## Ga–P bond oxidation in Ga(OH)$_2$(H$_2$O)-PH$_2$ (GaP cluster model) by aqueous H$_2$O$_2$, multi-step oxidation in 1 M etchant, no added explicit water molecules
PBE0-D3(BJ)/SMD//B3LYP-D4 results
remark: this method missed its lab check; B3LYP-D4 and ωB97M-V disagree, so the saddle may be misplaced; the metal has fewer neighbors than in many solids, so may react far more easily than its film; the metal may hold too few waters; ωB97M-V's barriers on metals are below measured ones
Gibbs energy barrier at 25 °C (largest rise from the reactants or any minimum reached first): 82.6 kJ/mol
log10 of the Eyring rate per bond in s⁻¹ (25 °C, 1 mol/L of etchant): -1.7

## aqueous cleavage of the Hf-O bond of Hf(OH)3-OZr(OH)3 (a cluster model of doped or mixed HfO2) by water, hydrolytic cleavage in neat water with 3 additional explicit waters
r2SCAN-D4/SMD//B3LYP-D4 results
remark: this method missed its lab check; the metal has fewer neighbors than in many solids, so may react far more easily than its film; the metal may hold too few waters; ωB97M-V's barriers on metals are below measured ones; forms with a further bridge, which can be much lower, were left out
Gibbs energy barrier at 25 °C (largest rise from the reactants or any minimum reached first): 47.0 kJ/mol
log10 of the Eyring rate per bond in s⁻¹ (25 °C, in pure water): 4.6

## HF-induced splitting of Si(GeH$_3$)$_3$-OH (SiGe model cluster) at its Si–O bond with H$_3$O⁺ as co-reactant under aqueous conditions, 1 M pre-complexed etchant, +3 explicit H2O, associative route
r2SCAN-D4/SMD//B3LYP-D4 results
remark: this method missed its lab check; rough, as its top isn't a saddle
Gibbs energy barrier at 25 °C (largest rise from the reactants or any minimum reached first): 54.6 kJ/mol
log10 of the Eyring rate per bond in s⁻¹ (25 °C, 1 mol/L of preassociated etchant): 3.2

## Al–N bond cleavage in AlF$_2$(H$_2$O)-NHAl(OH)$_2$(H$_2$O) (a cluster model of AlN) by H$_3$PO$_4$ in aqueous solution, plus 3 explicit H2O, etchant conc. 1 M, route beginning with attachment of the incoming group to the metal
LC-ωPBE-D3(BJ)/SMD//B3LYP-D4 results
remark: this method missed its lab check; rough, as its top isn't a saddle; the metal has fewer neighbors than in many solids, so may react far more easily than its film; the metal may hold too few waters; ωB97M-V's barriers on metals are below measured ones; forms with a further bridge, which can be much lower, were left out
Gibbs energy barrier at 25 °C (largest rise from the reactants or any minimum reached first): 58.9 kJ/mol
log10 of the Eyring rate per bond in s⁻¹ (25 °C, 1 mol/L of etchant): 2.5

## breaking of the silicon-silicon bond in Si(SiH$_3$)$_2$F-SiH$_3$ (a molecular model of silicon) by the NH$_2$O⁻ ion in water, associative pathway, 3 additional explicit waters, etchant concentration 1 mol/L
ωB97M-V/C-PCM//B3LYP-D4 results
remark: this method missed its lab check; rough, as its top isn't a saddle
Gibbs energy barrier at 25 °C (largest rise from the reactants or any minimum reached first, even off the path): 73.2 kJ/mol
log10 of the Eyring rate per bond in s⁻¹ (25 °C, 1 mol/L of etchant): 0.0

## aqueous cleavage of the Si-C bond of Si(OH)2F-CH2SiH3 (a cluster model of SiC or SiCO) by water (helped by ethylenediamine), associative pathway, 3 additional explicit waters, etchant concentration 1 mol/L
LC-ωPBE-D3(BJ)/SMD//B3LYP-D4 results
remark: this method missed its lab check
Gibbs energy barrier at 25 °C (largest rise from the reactants or any minimum reached first): 125.1 kJ/mol
log10 of the Eyring rate per bond in s⁻¹ (25 °C, 1 mol/L of etchant): -9.1

## HF$_2$⁻ attack on cluster-modeled low-k organosilicate (Si(CH$_3$)(OH)$_2$-CH$_3$) in water with Si-C bond rupture, +3 explicit H2O, [etchant] = 1 mol/L, alternative to the lowest-barrier path, dissociative
DLPNO-CCSD(T)/CBS//B3LYP-D4 plus ωB97M-V/SMD solvation results
remark: this method missed its lab check; rough, as a constrained structure stands in for a saddle
Gibbs energy barrier at 25 °C (largest rise from the reactants or any minimum reached first): 189.3 kJ/mol

## aqueous reaction in which Cl$_2$ oxidizes the germanium cluster model GeH(GeH$_3$)$_2$-H at its Ge–H bond, oxidation by a one-step mechanism, 1 mol dm⁻³ etchant, 3 explicit water molecules added
PBE0-D3(BJ)/SMD//B3LYP-D4 results
remark: this method missed its lab check; rough, as its top isn't a saddle; ωB97M-V's barriers for Ge and SiGe are far above those from measured etch rates
Gibbs energy barrier at 25 °C (largest rise from the reactants or any minimum reached first): 24.2 kJ/mol
log10 of the Eyring rate per bond in s⁻¹ (25 °C, 1 mol/L of etchant): 8.6

## aqueous Ge–Ge bond scission in the Ge model cluster GeH$_2$(GeH$_3$)–GeH$_3$ by HF, etchant at 1 mol/L, no additional explicit waters, direct adduct-free path
LC-ωPBE-D3(BJ)/SMD//B3LYP-D4 results
remark: this method missed its lab check; ωB97M-V's barriers for Ge and SiGe are far above those from measured etch rates
Gibbs energy barrier at 25 °C (largest rise from the reactants or any minimum reached first): 195.8 kJ/mol
log10 of the Eyring rate per bond in s⁻¹ (25 °C, 1 mol/L of etchant): -21.5

## Ge–Ge bond scission by HF$_2$⁻ in water for the germanium model cluster Ge(GeH$_3$)(OH)F–GeH$_3$, associative pathway, 3 additional explicit waters, etchant concentration 1 mol/L
ωB97M-V/C-PCM//B3LYP-D4 results
remark: this method missed its lab check; ωB97M-V's barriers for Ge and SiGe are far above those from measured etch rates
Gibbs energy barrier at 25 °C (largest rise from the reactants or any minimum reached first): 128.0 kJ/mol
log10 of the Eyring rate per bond in s⁻¹ (25 °C, 1 mol/L of etchant): -9.6

## the aqueous cleavage of the Si-C bond of Si(OH)3-CH3 (a cluster model of a low-k organosilicate) by acid hydrolysis with H3O⁺, 2 further explicit waters, etchant at 1 mol/L, dissociative path
ωB97M-V/C-PCM//B3LYP-D4 results
remark: this method missed its lab check; probably too high, as the hydronium must stay beside the bond
Gibbs energy barrier at 25 °C (largest rise from the reactants or any minimum reached first): 158.8 kJ/mol
log10 of the Eyring rate per bond in s⁻¹ (25 °C, 1 mol/L of etchant): -15.0

## breaking of the silicon-silicon bond in Si(OH)$_3$-SiH$_2$SiH$_3$ (a molecular model of silicon) by the OH⁻ ion in water, associative pathway, 3 additional explicit waters, etchant concentration 1 mol/L
r2SCAN-D4/SMD//B3LYP-D4 results
remark: this method missed its lab check
Gibbs energy barrier at 25 °C (largest rise from the reactants or any minimum reached first): 50.5 kJ/mol
log10 of the Eyring rate per bond in s⁻¹ (25 °C, 1 mol/L of etchant): 3.9

## the aqueous cleavage of the Si-Sb bond of SiF3-SbH2 (a cluster model of antimony-doped silicon) by F⁻, 3 further explicit waters, etchant at 1 mol/L, associative path
PBE0-D3(BJ)/SMD//B3LYP-D4 results
remark: this method missed its lab check; rough, as its top isn't a saddle
Gibbs energy barrier at 25 °C (largest rise from the reactants or any minimum reached first): 36.3 kJ/mol
log10 of the Eyring rate per bond in s⁻¹ (25 °C, 1 mol/L of etchant): 6.4

## cleavage of the Ga–O bond in the Ga(OH)$_2$(H$_2$O)–OZn(OH)(H$_2$O)$_2$ cluster (a model of In, Ga, Zn or Sn oxide, e.g. IGZO or ITO) by aqueous HCl, pathway via initial coordination of the entering group to the metal, an alternative to the lowest one located, 3 additional explicit waters, preassembled etchant at 1 mol/L
ωB97M-V/C-PCM//B3LYP-D4 results
remark: this method missed its lab check; the metal has fewer neighbors than in many solids, so may react far more easily than its film; the metal may hold too few waters; ωB97M-V's barriers on metals are below measured ones; forms with a further bridge, which can be much lower, were left out
Gibbs energy barrier at 25 °C (largest rise from the reactants or any minimum reached first): 63.1 kJ/mol

## HCl-induced splitting of AlCl2(H2O)-NH2 (AlN model cluster) at its Al–N bond under aqueous conditions, 3 extra explicit H2O, [preassociated etchant] = 1 M, via initial coordination of the entering group to the metal
ωB97M-V/C-PCM//B3LYP-D4 results
remark: this method missed its lab check; the metal has fewer neighbors than in many solids, so may react far more easily than its film; the metal may hold too few waters; ωB97M-V's barriers on metals are below measured ones
Gibbs energy barrier at 25 °C (largest rise from the reactants or any minimum reached first): 83.9 kJ/mol
log10 of the Eyring rate per bond in s⁻¹ (25 °C, 1 mol/L of preassociated etchant): -1.9

## Si-O bond breaking by H$_3$PO$_4$ (aqueous, SiO_xN_y cluster model Si(NH$_2$)(OH)$_2$-OSiH$_3$), extra explicit waters: 3, etchant: 1 M, mechanism: associative, path: alternative to the lowest found
PBE0-D3(BJ)/SMD//B3LYP-D4 results
remark: this method missed its lab check; rough, as a constrained structure stands in for a saddle
Gibbs energy barrier at 25 °C (largest rise from the reactants or any minimum reached first): 64.5 kJ/mol

## Zn–S bond cleavage in Zn(OH)(H$_2$O)$_2$-SH (a cluster model of ZnS) by H$_3$PO$_4$ in aqueous solution, plus 3 explicit H2O, etchant conc. 1 M, route beginning with attachment of the incoming group to the metal
PBE0-D3(BJ)/SMD//B3LYP-D4 results
remark: this method missed its lab check; the metal has fewer neighbors than in many solids, so may react far more easily than its film; the metal may hold too few waters; ωB97M-V's barriers on metals are below measured ones
Gibbs energy barrier at 25 °C (largest rise from the reactants or any minimum reached first): 60.4 kJ/mol
log10 of the Eyring rate per bond in s⁻¹ (25 °C, 1 mol/L of etchant): 2.2

## Si–Ge bond cleavage in Si(GeH$_3$)(OH)F-GeH$_3$ (a cluster model of SiGe) by HF in aqueous solution, associative pathway, 3 additional explicit waters, etchant concentration 1 mol/L
r2SCAN-D4/SMD//B3LYP-D4 results
remark: this method missed its lab check; ωB97M-V's barriers for Ge and SiGe are far above those from measured etch rates
Gibbs energy barrier at 25 °C (largest rise from the reactants or any minimum reached first): 56.3 kJ/mol
log10 of the Eyring rate per bond in s⁻¹ (25 °C, 1 mol/L of etchant): 2.9

## aqueous reaction Si(OH)$_2$F-OH + H$_2$F$_3$⁻ (Si–O bond scission), associative pathway, 3 additional explicit waters, etchant concentration 1 mol/L
PBE0-D3(BJ)/SMD//B3LYP-D4 results
remark: this method missed its lab check
Gibbs energy barrier at 25 °C (largest rise from the reactants or any minimum reached first): 38.9 kJ/mol
log10 of the Eyring rate per bond in s⁻¹ (25 °C, 1 mol/L of etchant): 6.0

## the aqueous cleavage of the Si-Si bond of Si(OH)3-SiH2SiH3 (a cluster model of silicon) by water, 3 further explicit waters, in pure water, an alternative to the lowest path found, associative path
ωB97M-V/C-PCM//B3LYP-D4 results
remark: this method missed its lab check
Gibbs energy barrier at 25 °C (largest rise from the reactants or any minimum reached first): 105.8 kJ/mol

## the aqueous cleavage of the Ge-Ge bond of Ge(GeH3)(OH)F-GeH3 (a cluster model of germanium) by F⁻, 3 further explicit waters, etchant at 1 mol/L, an alternative to the lowest path found, associative path
LC-ωPBE-D3(BJ)/SMD//B3LYP-D4 results
remark: this method missed its lab check; rough, as a constrained structure stands in for a saddle; ωB97M-V's barriers for Ge and SiGe are far above those from measured etch rates
Gibbs energy barrier at 25 °C (largest rise from the reactants or any minimum reached first): 137.7 kJ/mol

## aqueous reaction of HCl with TaO(OH)$_2$-NHTaO(OH)$_2$ (a model cluster for the oxidised surface of tantalum nitride) that breaks the Ta–N bond, 3 additional explicit water molecules, 1 M preassociated etchant, incoming ligand binds to the metal first
PBE0-D3(BJ)/SMD//B3LYP-D4 results
remark: this method missed its lab check; the metal has fewer neighbors than in many solids, so may react far more easily than its film; the metal may hold too few waters; ωB97M-V's barriers on metals are below measured ones; forms with a further bridge, which can be much lower, were left out
Gibbs energy barrier at 25 °C (largest rise from the reactants or any minimum reached first): 43.0 kJ/mol
log10 of the Eyring rate per bond in s⁻¹ (25 °C, 1 mol/L of preassociated etchant): 5.3

## aqueous acid attack by H$_3$O⁺ on cluster-modeled SiGe (Si(GeH$_3$)$_3$-GeH$_3$) with hydrolytic Si-Ge bond rupture, microsolvated by 3 additional H2O, c(etchant) = 1 mol/L, direct path without an adduct
ωB97M-V/SMD//B3LYP-D4 results
remark: this method missed its lab check; probably too high, as the hydronium must stay beside the bond; ωB97M-V's barriers for Ge and SiGe are far above those from measured etch rates
Gibbs energy barrier at 25 °C (largest rise from the reactants or any minimum reached first): 189.0 kJ/mol
log10 of the Eyring rate per bond in s⁻¹ (25 °C, 1 mol/L of etchant): -20.3
log10 of the second-order Eyring rate constant per bond in L mol⁻¹ s⁻¹ (25 °C, dilute limit): -20.3

## the aqueous cleavage of the Si-Sb bond of SiH2(OH)-SbH2 (a cluster model of antimony-doped silicon) by HF with H3O⁺, 3 further explicit waters, etchant at 1 mol/L, its parts already together, an alternative to the lowest path found, associative path
r2SCAN-D4/SMD//B3LYP-D4 results
remark: this method missed its lab check
Gibbs energy barrier at 25 °C (largest rise from the reactants or any minimum reached first): 81.0 kJ/mol